Simulation summary

crystal; space group; system; method; remark; result
orthorhombic InGa₃Al₂P₆; Pmm2; -; GFN1-xTB (tight binding); -; elastic Debye temperature 379.4 K
B2 RhMg; -; -; GGA-PBEsol; -; "mean Fermi velocity 5.430 10⁵ m/s; shear modulus (Hill average) 64.31 GPa; Young's modulus (Hill average) 165.6 GPa; elastic constant C11 188.4 GPa; elastic constant C12 100.2 GPa; elastic constant C44 82.87 GPa"
cubic ordered Hf₀.₅Zr₀.₅Co₂; F4̄3m; -; PBEsol+DMFT; -; "largest lasting moment of a d shell in the paramagnet 0.247 μB; largest instantaneous moment of a d shell 1.477 μB; mass enhancement of the quasiparticles 1.417"
orthorhombic RbLiCdSeS; C222₁; -; DD-RSH-CAM; -; computed band gap 3.52 eV
monoclinic Cs₂K₃NaH₄Cl₂; C2; -; r2SCAN meta-GGA; -; volume 30.5 Å³/atom
WC-type ZrSe; -; -; GGA-PBEsol; -; volume 19.4 Å³/atom
hexagonal TaTe₂; P6₃/mmc; with the lattice vectors of VTe₂; r2SCAN+rVV10; -; density of states within about 0.2 eV of the Fermi level 0.780 states/eV per atom
monoclinic InGa₂AlSb₄; C2/m; -; MACE-MPA-0 (machine-learned potential); without LO-TO splitting; top optical phonon 207 cm-1
tetragonal DyCoSi; P4/nmm; -; WC; -; "density of states within about 0.2 eV of the Fermi level 5.331 states/eV per atom; spin polarisation near the Fermi level -89.47 %; largest spin moment on one atom 4.760 μB"
tetragonal Cs₂ZrBr₅I; I4mm; under biaxial strain of +0.8% in the (100) plane; DD-RSH-CAM; -; computed smallest direct gap 4.776 eV
VHf2WC4; Pmmm; -; HSE06 hybrid DFT; -; computed band gap 0.00 eV
orthorhombic IF₃; Cmc2₁; external pressure of 1 GPa; r2SCAN+D3(BJ); -; lowest optical phonon at the zone centre (negative if imaginary) 48.60 cm⁻¹
Pb4SnSe5; R-3m; -; GGA-PBEsol; -; lowest optical phonon at the zone centre (negative if imaginary) 33.75 cm⁻¹
RaSrSTe; R3m; -; PET-MAD-S 1.6 (machine-learned potential); -; energy of formation -2.13 eV/atom
cubic La₄O; Pm3̄m; -; r2SCAN meta-GGA; -; bulk modulus 47 GPa
trigonal GaAl₅As₅Sb; P3m1; -; DFT-LDA; doubtful: the gap is so narrow that the bands may be inverted; hole mass (harmonic mean over directions) 0.250 m_e